{"compound": "acid hydrolysis of the Al–N bond in the AlN cluster model AlCl2(H2O)-NH2 by aqueous H3O⁺", "system": "3 further explicit waters, etchant at 1 mol/L, hydrolysis", "method": "ωB97M-V/SMD//B3LYP-D4", "remark": "this method missed its lab check; the metal has fewer neighbors than in many solids, so may react far more easily than its film; the metal may hold too few waters; ωB97M-V's barriers on metals are below measured ones", "gas-phase electronic part of the Gibbs energy barrier at 25 °C [kJ/mol]": 30.6, "continuum solvation part of the Gibbs energy barrier at 25 °C [kJ/mol]": 41.7, "zero-point part of the Gibbs energy barrier at 25 °C [kJ/mol]": -9.6, "thermal enthalpy part of the Gibbs energy barrier at 25 °C [kJ/mol]": 1.1, "entropic (-TΔS) part of the Gibbs energy barrier at 25 °C [kJ/mol]": -4.1}